Crystal, Space group, Case, Theory, Remark, Result, observed
LiNbO3-type MgSiO3, -, "neutral Si_Mg, 40-atom cell", r2SCAN meta-GGA, -, mean outward shift of the defect site's first shell of neighbours 0.056 Å; largest shift of a host atom 0.210 Å, -
ZnMgCd4PtPd, Fmm2, -, DFT (PBEsol), doubtful: it includes the strain energy of another functional's geometry, energy of mixing from PdPtCd4Zn2 and PdPtCd4Mg2 in the Pmm2 structure -3.808 meV/atom, -
Cu3Au, P-6m2, -, DFT (PBE), -, density of states within about 0.4 eV of the Fermi level 0.316 states/eV per atom; shear modulus (Hill average) 37.63 GPa; Young's modulus (Hill average) 103.5 GPa; elastic constant C11 195.9 GPa; elastic constant C12 131.6 GPa; elastic constant C13 95.84 GPa, "Cu3Au (fcc, Fm-3m): Young's modulus 114.74 GPa (polycrystal)"
AlInN2, R3m, "Pb_Al, 1 in 7", PBE+D3(BJ), -, largest spin moment on one atom 0.199 μB, -
1T-TiSe2, P-3m1, "2D sheet, 5 layers", rev-vdW-DF2, -, density of states within about 0.2 eV of the Fermi level 0.322 states/eV per atom, -
TiHfZr2Ba4O12, I4mm, -, MACE-MPA-0 (machine-learned potential), -, formation energy -3.4 eV/atom, -
SnPtS2TeSe, -, sheet, DFT-LDA, -, energy of mixing from SnPtS2Se2 and SnPtS2Te2 as such sheets 1.962 meV/atom, -
Ti2SiGe, C2/m, "(010) slab, 9.1 Å film", r2SCAN meta-GGA, -, density of states within about 0.2 eV of the Fermi level 0.817 states/eV per atom, -
Au2Ti, I4/mmm, "(110) slab, 7.2 Å film", DFT (PBEsol), -, magnetic moment 0.0 μB/atom, -
wurtzite AlN, -, "neutral V_Al, 36-atom cell", DFT (PBE), -, net spin moment of the cell 3.001 μB; largest spin moment on one atom 0.417 μB, -
Ba2Sb, I4/mmm, -, DFT-LDA, -, theoretical band gap 0.0 eV, -
Al2ScYO6, R3, -, DFT (PBEsol), doubtful, hole mass (harmonic mean over directions) 1.254 m_e, -
monoclinic CuF2, -, "(001) slab, 11.7 Å film", DFT (PBE), -, surface energy 0.5 J/m2, -
Ti2ZrHf2S10, C2, "2D sheet, 1 layer", rev-vdW-DF2, doubtful: it includes the strain energy of another functional's geometry, formation energy -1.6 eV/atom, -
α-AgF2, Pbca, "2D sheet, 2 layers", r2SCAN+D3(BJ), -, work function 7.0 eV, -
orthorhombic IrSi, -, "(001) slab, 6.3 Å film", PET-MAD-S 1.6 (machine-learned potential), -, surface energy 2.2 J/m2, -
B2 CoGa, Pm-3m, "(110) slab, 4.1 Å film", DFT (PBE), -, surface energy 1.6 J/m2, -
InAgRbCsCl6, F-43m, -, DFT (PBE), -, shear modulus (Hill average) 8.78 GPa; Young's modulus (Hill average) 23.65 GPa; highest zone-centre vibration of the computed cell 261.4 cm⁻¹; Poisson's ratio (Hill average) 0.346; longitudinal speed of sound in a polycrystal 3.200 km/s; transverse speed of sound in a polycrystal 1.552 km/s, -
Zr2CoP, P21/m, "(010) surface, 3.6 Å film", DFT-LDA, -, density of states within about 0.2 eV of the Fermi level 1.041 states/eV per atom, -
rock-salt CsCl, Fm-3m, "(110) slab, 7.3 Å film", DFT (PBEsol), -, surface energy 0.2 J/m2, -
ZnCuO2, P-4m2, -, DFT (PBE), -, density of states within about 0.4 eV of the Fermi level 0.626 states/eV per atom; spin polarisation near the Fermi level -46.97 %; largest spin moment on one atom 0.521 μB, -
CuAl2, Pmmm, "(110) slab, 6.5 Å film", MS2, -, density of states within about 0.2 eV of the Fermi level 0.402 states/eV per atom, -
TiFe, Pm-3m, "(110) surface, 8.2 Å film", WC, -, theoretical band gap 0.0 eV, "bulk TiFe (CsCl type, Pm-3m): band gap 0 eV (a metal, no gap)"
InSc2N3, Immm, "(010) surface, 6.8 Å film", DFT-LDA, -, surface energy 1.3 J/m2, -